Relaxed structures from a DFT study of the reaction W(CO)6 → W(CO)5* + CO* (dissociative adsorption) on bare Nb(110)

They can include metastable forms and reference structures, such as a clean host or a free molecule. Learned potentials proposed many of the starting structures, and made any amorphous part.

A slab (C6Nb64O6W), relaxed in r2SCAN+rVV10 with the first 32 atoms held:
77
Lattice="11.4108 0 0 -3.8036 10.7582 0 0 0 27.5" pbc="T T F"
Nb 0.951 1.345 6
Nb 3.804 1.345 6
Nb 6.656 1.345 6
Nb 9.509 1.345 6
Nb 0 4.034 6
Nb 2.853 4.034 6
Nb 5.705 4.034 6
Nb 8.558 4.034 6
Nb -0.951 6.724 6
Nb 1.902 6.724 6
Nb 4.755 6.724 6
Nb 7.607 6.724 6
Nb -1.902 9.413 6
Nb 0.951 9.413 6
Nb 3.804 9.413 6
Nb 6.656 9.413 6
Nb 0 0 8.329
Nb 2.853 0 8.329
Nb 5.705 0 8.329
Nb 8.558 0 8.329
Nb -0.951 2.69 8.329
Nb 1.902 2.69 8.329
Nb 4.755 2.69 8.329
Nb 7.607 2.69 8.329
Nb -1.902 5.379 8.329
Nb 0.951 5.379 8.329
Nb 3.804 5.379 8.329
Nb 6.656 5.379 8.329
Nb -2.853 8.069 8.329
Nb 0 8.069 8.329
Nb 2.853 8.069 8.329
Nb 5.705 8.069 8.329
Nb 0.953 1.325 10.644
Nb 2.861 4.069 10.621
Nb 5.731 4.063 10.638
Nb 4.765 6.74 10.636
Nb 7.609 6.73 10.624
Nb -1.907 9.388 10.647
Nb 0.938 9.385 10.633
Nb 3.811 1.331 10.661
Nb 6.665 1.341 10.682
Nb 9.512 1.343 10.719
Nb -0.024 4.038 10.684
Nb 8.558 4.026 10.659
Nb -0.959 6.715 10.664
Nb 1.89 6.734 10.665
Nb 3.81 9.412 10.659
Nb 6.659 9.418 10.659
Nb 1.926 2.699 12.917
Nb 4.808 2.814 12.929
Nb 0.843 5.432 12.947
Nb 6.662 5.436 12.893
Nb 9.397 5.383 12.906
Nb 0.027 8.024 12.933
Nb 8.565 8.034 12.907
Nb 2.903 8.071 12.884
Nb 5.754 8.073 12.875
Nb -0.915 10.633 12.922
Nb 0.061 0 12.99
Nb -0.948 2.725 12.959
Nb 7.628 2.673 13.012
Nb 3.762 5.411 12.963
Nb 1.917 10.689 12.957
Nb 4.731 10.713 12.972
C 1.676 0.993 14.279
C 5.944 1.689 14.275
C 3.379 3.613 14.333
O 2.292 4.453 14.345
O 7.11 1.004 14.445
O 0.495 1.691 14.381
W 3.782 1.548 15.194
C 0.092 10.362 15.694
O 0.112 9.271 16.088
C 2.41 2.179 16.52
C 5.115 1.709 16.697
O 1.628 2.586 17.249
O 5.87 1.765 17.557

A slab (C6Nb64O6W), relaxed in r2SCAN+rVV10 with the first 32 atoms held:
77
Lattice="11.4108 0 0 -3.8036 10.7582 0 0 0 27.5" pbc="T T F"
Nb 0.951 1.345 6
Nb 3.804 1.345 6
Nb 6.656 1.345 6
Nb 9.509 1.345 6
Nb 0 4.034 6
Nb 2.853 4.034 6
Nb 5.705 4.034 6
Nb 8.558 4.034 6
Nb -0.951 6.724 6
Nb 1.902 6.724 6
Nb 4.755 6.724 6
Nb 7.607 6.724 6
Nb -1.902 9.413 6
Nb 0.951 9.413 6
Nb 3.804 9.413 6
Nb 6.656 9.413 6
Nb 0 0 8.329
Nb 2.853 0 8.329
Nb 5.705 0 8.329
Nb 8.558 0 8.329
Nb -0.951 2.69 8.329
Nb 1.902 2.69 8.329
Nb 4.755 2.69 8.329
Nb 7.607 2.69 8.329
Nb -1.902 5.379 8.329
Nb 0.951 5.379 8.329
Nb 3.804 5.379 8.329
Nb 6.656 5.379 8.329
Nb -2.853 8.069 8.329
Nb 0 8.069 8.329
Nb 2.853 8.069 8.329
Nb 5.705 8.069 8.329
Nb 7.567 6.749 10.605
Nb -0.977 6.756 10.631
Nb -1.924 9.42 10.621
Nb 3.823 9.411 10.647
Nb 6.641 9.42 10.615
Nb 0.954 1.337 10.67
Nb 3.818 1.327 10.662
Nb 6.708 1.332 10.69
Nb 9.538 1.358 10.67
Nb -0.007 4.035 10.665
Nb 2.86 4.018 10.716
Nb 5.699 4.034 10.665
Nb 8.561 4.046 10.693
Nb 1.909 6.741 10.658
Nb 4.721 6.707 10.699
Nb 0.972 9.408 10.663
Nb 8.477 8.107 12.85
Nb 0.008 0.035 12.883
Nb 6.624 5.403 12.919
Nb 0.726 5.539 12.879
Nb 9.378 5.524 12.886
Nb -0.067 8.104 12.909
Nb 2.831 8.085 12.907
Nb 5.647 8.077 12.896
Nb -0.894 10.694 12.941
Nb 2.078 10.658 12.924
Nb 4.896 10.719 12.913
Nb 4.857 2.636 12.991
Nb 7.748 2.639 12.951
Nb -0.902 2.778 12.984
Nb 1.972 2.611 13.104
Nb 3.64 5.322 13.168
O 4.405 0.716 14.327
O 6.421 3.762 14.318
O 0.59 3.94 14.303
C 3.411 1.65 14.381
C 1.932 4.428 14.352
C 5.179 4.363 14.361
W 3.503 3.534 15.505
C 4.927 2.538 16.557
C 2.034 2.826 16.728
C 3.706 5.128 16.773
O 5.733 1.938 17.107
O 1.192 2.427 17.391
O 3.831 6.026 17.47

A slab (C6Nb64O6W), relaxed in r2SCAN+rVV10 with the first 32 atoms held:
77
Lattice="11.4108 0 0 -3.8036 10.7582 0 0 0 27.5" pbc="T T F"
Nb 0.951 1.345 6
Nb 3.804 1.345 6
Nb 6.656 1.345 6
Nb 9.509 1.345 6
Nb 0 4.034 6
Nb 2.853 4.034 6
Nb 5.705 4.034 6
Nb 8.558 4.034 6
Nb -0.951 6.724 6
Nb 1.902 6.724 6
Nb 4.755 6.724 6
Nb 7.607 6.724 6
Nb -1.902 9.413 6
Nb 0.951 9.413 6
Nb 3.804 9.413 6
Nb 6.656 9.413 6
Nb 0 0 8.329
Nb 2.853 0 8.329
Nb 5.705 0 8.329
Nb 8.558 0 8.329
Nb -0.951 2.69 8.329
Nb 1.902 2.69 8.329
Nb 4.755 2.69 8.329
Nb 7.607 2.69 8.329
Nb -1.902 5.379 8.329
Nb 0.951 5.379 8.329
Nb 3.804 5.379 8.329
Nb 6.656 5.379 8.329
Nb -2.853 8.069 8.329
Nb 0 8.069 8.329
Nb 2.853 8.069 8.329
Nb 5.705 8.069 8.329
Nb 0.927 1.317 10.629
Nb 9.507 1.33 10.626
Nb -0.019 4.025 10.649
Nb 5.733 4.041 10.634
Nb 1.906 6.726 10.641
Nb -1.909 9.411 10.632
Nb 6.638 9.395 10.635
Nb 3.806 1.339 10.672
Nb 6.665 1.338 10.659
Nb 2.872 4.04 10.686
Nb 8.563 4.036 10.663
Nb -0.952 6.731 10.695
Nb 4.776 6.742 10.653
Nb 7.617 6.729 10.675
Nb 0.944 9.416 10.677
Nb 3.783 9.419 10.674
Nb 1.815 2.591 12.908
Nb 7.636 2.629 12.879
Nb 4.023 5.337 12.932
Nb 6.743 5.345 12.925
Nb -0.059 8.1 12.895
Nb 5.689 8.07 12.941
Nb 8.51 8.147 12.894
Nb 4.77 10.74 12.869
Nb 7.563 10.704 12.874
Nb 5.732 0.006 12.977
Nb 4.833 2.677 12.978
Nb 10.427 2.72 12.957
Nb 9.45 5.434 12.979
Nb 2.749 8.059 12.952
Nb -0.933 10.736 12.983
Nb 1.007 5.444 13.065
C 3.233 1.868 14.288
C 0.594 3.642 14.333
O 4.261 0.979 14.432
O -0.548 4.399 14.378
C 2.504 6.122 14.357
O 3.589 6.878 14.557
W 2.638 3.827 15.232
C 4.455 4.45 15.804
O 5.45 4.868 16.224
C 1.579 4.912 16.582
C 2.907 2.484 16.691
O 0.937 5.475 17.341
O 3.095 1.707 17.515

A slab (C6Nb64O6W), relaxed in r2SCAN+rVV10 with the first 32 atoms held:
77
Lattice="11.4108 0 0 -3.8036 10.7582 0 0 0 27.5" pbc="T T F"
Nb 0.951 1.345 6
Nb 3.804 1.345 6
Nb 6.656 1.345 6
Nb 9.509 1.345 6
Nb 0 4.034 6
Nb 2.853 4.034 6
Nb 5.705 4.034 6
Nb 8.558 4.034 6
Nb -0.951 6.724 6
Nb 1.902 6.724 6
Nb 4.754 6.724 6
Nb 7.607 6.724 6
Nb -1.902 9.413 6
Nb 0.951 9.413 6
Nb 3.804 9.413 6
Nb 6.656 9.413 6
Nb 0 0 8.329
Nb 2.853 0 8.329
Nb 5.705 0 8.329
Nb 8.558 0 8.329
Nb -0.951 2.69 8.329
Nb 1.902 2.69 8.329
Nb 4.754 2.69 8.329
Nb 7.607 2.69 8.329
Nb -1.902 5.379 8.329
Nb 0.951 5.379 8.329
Nb 3.804 5.379 8.329
Nb 6.656 5.379 8.329
Nb -2.853 8.069 8.329
Nb 0 8.069 8.329
Nb 2.853 8.069 8.329
Nb 5.705 8.069 8.329
Nb 0.953 1.347 10.655
Nb 3.807 1.344 10.654
Nb 6.654 1.349 10.662
Nb 9.509 1.345 10.659
Nb 0 4.038 10.656
Nb 2.853 4.04 10.675
Nb 5.695 4.042 10.672
Nb 8.554 4.035 10.662
Nb -0.945 6.723 10.664
Nb 1.91 6.719 10.676
Nb 4.75 6.721 10.676
Nb 7.609 6.721 10.655
Nb -1.901 9.413 10.66
Nb 0.954 9.408 10.664
Nb 3.799 9.413 10.656
Nb 6.655 9.412 10.655
Nb 0 0 12.889
Nb 2.853 0.001 12.896
Nb 5.705 0.001 12.901
Nb 8.557 0.003 12.895
Nb -0.951 2.688 12.895
Nb 1.906 2.696 12.863
Nb 4.767 2.676 12.876
Nb 7.63 2.673 12.9
Nb -1.901 5.378 12.9
Nb 0.935 5.385 12.89
Nb 6.676 5.37 12.876
Nb -0.025 8.087 12.907
Nb 2.842 8.082 12.89
Nb 5.701 8.063 12.862
Nb 8.557 8.068 12.896
Nb 3.796 5.384 13.06
O 3.87 5.333 15.377
C 4.383 4.948 16.346
O 5.407 1.304 16.805
O 8.164 4.964 16.804
C 5.368 2.369 17.212
C 7.132 4.708 17.216
W 5.282 4.267 18.003
C 3.448 3.838 18.814
C 5.204 6.143 18.827
O 2.424 3.604 19.26
O 5.155 7.188 19.285
C 6.202 3.552 19.711
O 6.704 3.157 20.656

A slab (C6Nb64O6W), relaxed in r2SCAN+rVV10 with the first 32 atoms held:
77
Lattice="11.4108 0 0 -3.8036 10.7582 0 0 0 27.5" pbc="T T F"
Nb 0.951 1.345 6
Nb 3.804 1.345 6
Nb 6.656 1.345 6
Nb 9.509 1.345 6
Nb 0 4.034 6
Nb 2.853 4.034 6
Nb 5.705 4.034 6
Nb 8.558 4.034 6
Nb -0.951 6.724 6
Nb 1.902 6.724 6
Nb 4.755 6.724 6
Nb 7.607 6.724 6
Nb -1.902 9.413 6
Nb 0.951 9.413 6
Nb 3.804 9.413 6
Nb 6.656 9.413 6
Nb 0 0 8.329
Nb 2.853 0 8.329
Nb 5.705 0 8.329
Nb 8.558 0 8.329
Nb -0.951 2.69 8.329
Nb 1.902 2.69 8.329
Nb 4.755 2.69 8.329
Nb 7.607 2.69 8.329
Nb -1.902 5.379 8.329
Nb 0.951 5.379 8.329
Nb 3.804 5.379 8.329
Nb 6.656 5.379 8.329
Nb -2.853 8.069 8.329
Nb 0 8.069 8.329
Nb 2.853 8.069 8.329
Nb 5.705 8.069 8.329
Nb 0.921 1.367 10.628
Nb 9.515 1.368 10.626
Nb 8.553 4.061 10.648
Nb -0.951 6.742 10.646
Nb 4.814 6.703 10.641
Nb 7.612 6.712 10.629
Nb -1.93 9.421 10.634
Nb 0.901 9.382 10.592
Nb 6.695 1.334 10.686
Nb 3.788 1.359 10.696
Nb 2.855 4.048 10.696
Nb -0.013 4.084 10.659
Nb 1.91 6.735 10.671
Nb 3.849 9.385 10.66
Nb 6.685 9.406 10.655
Nb 5.71 3.991 10.757
Nb 1.987 10.471 12.825
Nb 0.036 0.038 12.918
Nb 2.702 0.151 12.932
Nb 10.399 2.737 12.869
Nb -1.873 5.442 12.882
Nb 3.864 5.387 12.912
Nb 0.91 5.545 12.942
Nb 5.824 7.999 12.931
Nb 8.552 8.066 12.873
Nb 7.74 2.646 12.974
Nb 1.752 2.782 12.961
Nb 6.722 5.351 13.008
Nb 2.943 8.031 13.001
Nb -0.069 8.172 12.979
Nb 4.885 10.744 12.982
Nb 4.631 2.478 13.351
C 3.343 3.73 14.242
O 0.281 10.012 14.316
C 4.52 0.554 14.377
O 2.29 4.535 14.369
O 4.448 8.969 14.373
C 3.393 9.84 14.412
O 6.967 4.041 14.727
C 6.564 2.864 14.977
W 6.55 0.943 15.201
C 8.308 0.83 16.22
O 9.279 0.718 16.82
C 5.593 0.747 16.986
O 5.047 0.662 17.987

A slab (C6Nb64O6W), relaxed in r2SCAN+rVV10 with the first 32 atoms held:
77
Lattice="11.4108 0 0 -3.8036 10.7582 0 0 0 27.5" pbc="T T F"
Nb 0.951 1.345 6
Nb 3.804 1.345 6
Nb 6.656 1.345 6
Nb 9.509 1.345 6
Nb 0 4.034 6
Nb 2.853 4.034 6
Nb 5.705 4.034 6
Nb 8.558 4.034 6
Nb -0.951 6.724 6
Nb 1.902 6.724 6
Nb 4.755 6.724 6
Nb 7.607 6.724 6
Nb -1.902 9.413 6
Nb 0.951 9.413 6
Nb 3.804 9.413 6
Nb 6.656 9.413 6
Nb 0 0 8.329
Nb 2.853 0 8.329
Nb 5.705 0 8.329
Nb 8.558 0 8.329
Nb -0.951 2.69 8.329
Nb 1.902 2.69 8.329
Nb 4.755 2.69 8.329
Nb 7.607 2.69 8.329
Nb -1.902 5.379 8.329
Nb 0.951 5.379 8.329
Nb 3.804 5.379 8.329
Nb 6.656 5.379 8.329
Nb -2.853 8.069 8.329
Nb 0 8.069 8.329
Nb 2.853 8.069 8.329
Nb 5.705 8.069 8.329
Nb -0.031 4.046 10.63
Nb 8.535 4.029 10.63
Nb -0.99 6.739 10.622
Nb 7.604 6.734 10.611
Nb 0.949 9.407 10.646
Nb 0.957 1.348 10.67
Nb 9.514 1.335 10.683
Nb 3.822 1.352 10.709
Nb 6.667 1.353 10.684
Nb 5.68 4.016 10.677
Nb 2.842 4.062 10.666
Nb 1.894 6.729 10.658
Nb 4.769 6.718 10.675
Nb -1.912 9.427 10.653
Nb 3.853 9.401 10.66
Nb 6.676 9.424 10.656
Nb 10.332 2.748 12.88
Nb 1.712 2.84 12.895
Nb 0.795 5.427 12.906
Nb 6.695 5.35 12.875
Nb 9.468 5.393 12.866
Nb 2.938 8.04 12.889
Nb -0.023 8.053 12.949
Nb 5.821 8.061 12.943
Nb 8.541 8.112 12.869
Nb 0.033 0.059 13.001
Nb 7.621 2.656 12.992
Nb 3.649 5.494 12.972
Nb 2.018 10.664 12.958
Nb 4.89 10.683 12.967
Nb -0.891 10.726 13.062
Nb 4.641 2.7 13.312
C 5.193 4.437 14.211
O 1.501 8.788 14.317
O 7.344 1.005 14.367
O 1.551 1.284 14.362
C 2.902 1.725 14.395
C 6.055 1.473 14.531
C 0.532 9.764 14.451
O 5.198 5.672 14.611
W 4.438 0.754 15.463
C 1.951 10.514 16.662
C 3.597 1.293 17.269
O 2.69 9.925 17.309
O 3.122 1.577 18.272

A slab (C6Nb64O6W), relaxed in r2SCAN+rVV10 with the first 32 atoms held:
77
Lattice="11.4108 0 0 -3.8036 10.7582 0 0 0 27.5" pbc="T T F"
Nb 0.951 1.345 6
Nb 3.804 1.345 6
Nb 6.656 1.345 6
Nb 9.509 1.345 6
Nb 0 4.034 6
Nb 2.853 4.034 6
Nb 5.705 4.034 6
Nb 8.558 4.034 6
Nb -0.951 6.724 6
Nb 1.902 6.724 6
Nb 4.755 6.724 6
Nb 7.607 6.724 6
Nb -1.902 9.413 6
Nb 0.951 9.413 6
Nb 3.804 9.413 6
Nb 6.656 9.413 6
Nb 0 0 8.329
Nb 2.853 0 8.329
Nb 5.705 0 8.329
Nb 8.558 0 8.329
Nb -0.951 2.69 8.329
Nb 1.902 2.69 8.329
Nb 4.755 2.69 8.329
Nb 7.607 2.69 8.329
Nb -1.902 5.379 8.329
Nb 0.951 5.379 8.329
Nb 3.804 5.379 8.329
Nb 6.656 5.379 8.329
Nb -2.853 8.069 8.329
Nb 0 8.069 8.329
Nb 2.853 8.069 8.329
Nb 5.705 8.069 8.329
Nb 0.975 1.35 10.63
Nb 9.54 1.333 10.631
Nb 4.757 6.73 10.646
Nb -1.899 9.403 10.611
Nb 6.695 9.399 10.622
Nb 6.667 1.317 10.667
Nb 3.829 1.363 10.677
Nb -0.005 4.044 10.683
Nb 2.842 4.026 10.684
Nb 5.687 4.027 10.709
Nb 8.553 4.031 10.67
Nb -0.971 6.713 10.656
Nb 1.852 6.736 10.661
Nb 7.617 6.71 10.653
Nb 0.937 9.419 10.675
Nb 3.811 9.408 10.658
Nb 2.815 0.028 12.876
Nb 7.797 2.539 12.895
Nb -0.823 2.63 12.88
Nb -2.836 8.025 12.869
Nb -0.116 8.075 12.943
Nb 2.767 8.098 12.89
Nb 5.728 8.085 12.949
Nb -3.762 10.744 12.866
Nb 4.91 10.71 12.906
Nb 1.889 2.723 12.992
Nb 9.476 5.32 13.002
Nb 0.815 5.454 12.967
Nb 3.687 5.474 12.958
Nb 2.055 10.644 12.973
Nb 6.597 5.412 13.063
Nb 4.868 2.68 13.31
C 4.315 0.945 14.212
O 4.205 7.349 14.317
C 6.607 3.654 14.395
O 7.957 4.094 14.363
O 2.163 4.373 14.367
C 3.453 3.908 14.531
C 5.174 6.373 14.451
O 0.507 10.469 14.613
W 5.07 4.624 15.463
C 3.756 5.626 16.662
C 5.901 4.07 17.269
O 3.02 6.218 17.309
O 6.37 3.774 18.271

A slab (C6Nb64O6W), relaxed in r2SCAN+rVV10 with the first 32 atoms held:
77
Lattice="11.4108 0 0 -3.8036 10.7582 0 0 0 27.5" pbc="T T F"
Nb 0.951 1.345 6
Nb 3.804 1.345 6
Nb 6.656 1.345 6
Nb 9.509 1.345 6
Nb 0 4.034 6
Nb 2.853 4.034 6
Nb 5.705 4.034 6
Nb 8.558 4.034 6
Nb -0.951 6.724 6
Nb 1.902 6.724 6
Nb 4.754 6.724 6
Nb 7.607 6.724 6
Nb -1.902 9.413 6
Nb 0.951 9.413 6
Nb 3.804 9.413 6
Nb 6.656 9.413 6
Nb 0 0 8.329
Nb 2.853 0 8.329
Nb 5.705 0 8.329
Nb 8.558 0 8.329
Nb -0.951 2.69 8.329
Nb 1.902 2.69 8.329
Nb 4.754 2.69 8.329
Nb 7.607 2.69 8.329
Nb -1.902 5.379 8.329
Nb 0.951 5.379 8.329
Nb 3.804 5.379 8.329
Nb 6.656 5.379 8.329
Nb -2.853 8.069 8.329
Nb 0 8.069 8.329
Nb 2.853 8.069 8.329
Nb 5.705 8.069 8.329
Nb 5.706 4.055 10.612
Nb -0.955 6.71 10.612
Nb 1.884 6.693 10.65
Nb 7.656 6.776 10.587
Nb -1.898 9.432 10.648
Nb 0.916 9.381 10.62
Nb 3.794 9.38 10.62
Nb 3.784 1.34 10.667
Nb 0.958 1.354 10.706
Nb 6.641 1.367 10.673
Nb 9.511 1.366 10.651
Nb -0.01 4.018 10.659
Nb 2.846 4.024 10.683
Nb 8.557 4.048 10.668
Nb 4.776 6.723 10.692
Nb 6.687 9.425 10.661
Nb 0.846 5.37 12.9
Nb 6.736 5.524 12.878
Nb -0.039 8.026 12.899
Nb 2.88 8.02 12.948
Nb -2.73 8.078 12.916
Nb 5.839 8.115 12.942
Nb 1.813 10.612 12.905
Nb 4.777 10.745 12.914
Nb 2.826 0.03 13.039
Nb 1.892 2.727 12.979
Nb 10.399 2.665 13.032
Nb 7.555 2.804 13.035
Nb -1.855 5.397 12.956
Nb 3.739 5.372 13.002
Nb -3.787 10.733 12.973
Nb 4.703 2.737 13.092
C 5.551 4.617 14.213
C 3.274 9.875 14.279
C 4.574 0.971 14.414
O 9.958 1.029 14.438
C 8.744 1.677 14.387
O 4.307 8.973 14.35
O 3.353 1.601 14.482
O 4.499 4.197 14.802
W 6.709 1.07 15.057
C 7.836 0.281 16.513
C 5.867 2.221 16.522
O 4.69 10.567 17.325
O 5.383 2.82 17.367

A slab (C6Nb64O6W), relaxed in r2SCAN+rVV10 with the first 32 atoms held:
77
Lattice="11.4108 0 0 -3.8036 10.7582 0 0 0 27.5" pbc="T T F"
Nb 0.951 1.345 6
Nb 3.804 1.345 6
Nb 6.656 1.345 6
Nb 9.509 1.345 6
Nb 0 4.034 6
Nb 2.853 4.034 6
Nb 5.705 4.034 6
Nb 8.558 4.034 6
Nb -0.951 6.724 6
Nb 1.902 6.724 6
Nb 4.755 6.724 6
Nb 7.607 6.724 6
Nb -1.902 9.413 6
Nb 0.951 9.413 6
Nb 3.804 9.413 6
Nb 6.656 9.413 6
Nb 0 0 8.329
Nb 2.853 0 8.329
Nb 5.705 0 8.329
Nb 8.558 0 8.329
Nb -0.951 2.69 8.329
Nb 1.902 2.69 8.329
Nb 4.755 2.69 8.329
Nb 7.607 2.69 8.329
Nb -1.902 5.379 8.329
Nb 0.951 5.379 8.329
Nb 3.804 5.379 8.329
Nb 6.656 5.379 8.329
Nb -2.853 8.069 8.329
Nb 0 8.069 8.329
Nb 2.853 8.069 8.329
Nb 5.705 8.069 8.329
Nb 0.936 1.314 10.618
Nb 9.476 1.318 10.624
Nb 2.881 4.049 10.649
Nb -0.953 6.744 10.622
Nb 3.789 9.399 10.622
Nb 6.629 9.395 10.637
Nb 3.833 1.339 10.658
Nb 6.666 1.355 10.653
Nb 0.005 4.043 10.662
Nb 5.723 4.032 10.714
Nb 8.542 4.027 10.665
Nb 4.759 6.71 10.689
Nb 7.602 6.72 10.696
Nb 1.915 6.762 10.656
Nb -1.907 9.417 10.652
Nb 0.957 9.434 10.656
Nb 5.781 0.006 12.889
Nb 1.952 2.646 12.912
Nb 4.798 2.614 12.95
Nb 10.406 2.569 12.9
Nb -0.108 8.116 12.909
Nb 2.829 8.113 12.925
Nb 5.627 8.069 12.894
Nb 8.451 8.108 12.885
Nb -0.88 10.733 12.935
Nb 4.727 10.696 12.881
Nb 7.62 2.734 13.024
Nb 1.064 5.428 12.972
Nb 6.669 5.422 13.012
Nb -3.767 10.73 12.966
Nb 3.832 5.307 13.059
Nb -1.872 5.467 13.108
C 0.415 1.85 14.318
O 1.446 0.944 14.379
O 3.356 3.635 14.425
C 9.301 3.648 14.359
C 2.148 4.3 14.398
C -0.464 6.305 14.363
O 8.125 4.349 14.477
O 0.604 7.008 14.653
W 0.068 3.821 15.065
C 1.21 3.011 16.479
C -0.979 4.645 16.602
O 1.883 2.52 17.268
O -1.593 5.068 17.471

A slab (C6Nb64O6W), relaxed in r2SCAN+rVV10 with the first 32 atoms held:
77
Lattice="11.4108 0 0 -3.8036 10.7582 0 0 0 27.5" pbc="T T F"
Nb 0.951 1.345 6
Nb 3.804 1.345 6
Nb 6.656 1.345 6
Nb 9.509 1.345 6
Nb 0 4.034 6
Nb 2.853 4.034 6
Nb 5.705 4.034 6
Nb 8.558 4.034 6
Nb -0.951 6.724 6
Nb 1.902 6.724 6
Nb 4.755 6.724 6
Nb 7.607 6.724 6
Nb -1.902 9.413 6
Nb 0.951 9.413 6
Nb 3.804 9.413 6
Nb 6.656 9.413 6
Nb 0 0 8.329
Nb 2.853 0 8.329
Nb 5.705 0 8.329
Nb 8.558 0 8.329
Nb -0.951 2.69 8.329
Nb 1.902 2.69 8.329
Nb 4.755 2.69 8.329
Nb 7.607 2.69 8.329
Nb -1.902 5.379 8.329
Nb 0.951 5.379 8.329
Nb 3.804 5.379 8.329
Nb 6.656 5.379 8.329
Nb -2.853 8.069 8.329
Nb 0 8.069 8.329
Nb 2.853 8.069 8.329
Nb 5.705 8.069 8.329
Nb -0.026 4.066 10.631
Nb 8.518 4.059 10.605
Nb -0.973 6.73 10.62
Nb 4.774 6.721 10.647
Nb 7.592 6.73 10.615
Nb 0.944 1.345 10.665
Nb 3.811 1.328 10.716
Nb 6.65 1.344 10.665
Nb 9.512 1.356 10.694
Nb 5.672 4.017 10.699
Nb 2.86 4.052 10.658
Nb 1.923 6.719 10.663
Nb -1.899 9.405 10.67
Nb 0.965 9.395 10.662
Nb 3.855 9.401 10.69
Nb 6.685 9.426 10.67
Nb 9.428 5.418 12.85
Nb 7.575 2.714 12.919
Nb 1.676 2.849 12.879
Nb 10.329 2.835 12.887
Nb 0.884 5.414 12.909
Nb 3.781 5.395 12.907
Nb 6.598 5.387 12.896
Nb 0.057 8.004 12.94
Nb 3.029 7.968 12.924
Nb 5.847 8.03 12.913
Nb -2.844 8.103 12.883
Nb 0.049 0.089 12.984
Nb 2.005 10.705 12.991
Nb 4.895 10.707 12.951
Nb -0.88 10.679 13.104
Nb 4.59 2.632 13.168
O 7.371 1.073 14.319
O 1.539 1.249 14.303
O 1.552 8.784 14.327
C 2.881 1.737 14.352
C 6.13 1.674 14.361
C 0.558 9.718 14.381
W 4.453 0.844 15.505
C 2.073 10.606 16.556
C 2.983 0.128 16.723
C 4.648 2.434 16.78
O 2.881 10.008 17.106
O -1.665 10.485 17.38
O 4.765 3.327 17.485

A slab (C6Nb64O6W), relaxed in r2SCAN+rVV10 with the first 32 atoms held:
77
Lattice="11.4108 0 0 -3.8036 10.7582 0 0 0 27.5" pbc="T T F"
Nb 0.951 1.345 6
Nb 3.804 1.345 6
Nb 6.656 1.345 6
Nb 9.509 1.345 6
Nb 0 4.034 6
Nb 2.853 4.034 6
Nb 5.705 4.034 6
Nb 8.558 4.034 6
Nb -0.951 6.724 6
Nb 1.902 6.724 6
Nb 4.755 6.724 6
Nb 7.607 6.724 6
Nb -1.902 9.413 6
Nb 0.951 9.413 6
Nb 3.804 9.413 6
Nb 6.656 9.413 6
Nb 0 0 8.329
Nb 2.853 0 8.329
Nb 5.705 0 8.329
Nb 8.558 0 8.329
Nb -0.951 2.69 8.329
Nb 1.902 2.69 8.329
Nb 4.755 2.69 8.329
Nb 7.607 2.69 8.329
Nb -1.902 5.379 8.329
Nb 0.951 5.379 8.329
Nb 3.804 5.379 8.329
Nb 6.656 5.379 8.329
Nb -2.853 8.069 8.329
Nb 0 8.069 8.329
Nb 2.853 8.069 8.329
Nb 5.705 8.069 8.329
Nb 0.927 1.317 10.631
Nb 9.508 1.329 10.627
Nb -0.019 4.025 10.649
Nb 5.734 4.04 10.632
Nb 1.907 6.727 10.641
Nb -1.909 9.412 10.632
Nb 6.637 9.395 10.637
Nb 3.805 1.339 10.672
Nb 6.665 1.337 10.659
Nb 2.872 4.04 10.683
Nb 8.564 4.036 10.663
Nb -0.952 6.733 10.695
Nb 4.776 6.742 10.653
Nb 7.618 6.731 10.675
Nb 0.944 9.417 10.677
Nb 3.783 9.42 10.674
Nb 1.818 2.596 12.908
Nb 7.638 2.628 12.879
Nb 4.025 5.334 12.929
Nb 6.746 5.345 12.921
Nb -0.058 8.104 12.895
Nb 5.681 8.068 12.948
Nb 8.511 8.149 12.893
Nb 4.768 10.738 12.868
Nb 7.564 10.703 12.874
Nb 5.73 0.007 12.978
Nb 4.836 2.677 12.98
Nb 10.428 2.721 12.957
Nb 9.451 5.434 12.98
Nb 2.746 8.061 12.952
Nb -0.934 10.739 12.985
Nb 1.011 5.448 13.065
C 3.235 1.873 14.29
C 0.596 3.645 14.331
O 4.259 0.981 14.435
O -0.546 4.402 14.377
C 2.514 6.125 14.353
O 3.606 6.88 14.546
W 2.641 3.833 15.232
C 4.454 4.452 15.819
O 5.448 4.867 16.244
C 1.57 4.917 16.572
C 2.907 2.491 16.692
O 0.917 5.481 17.321
O 3.092 1.715 17.518
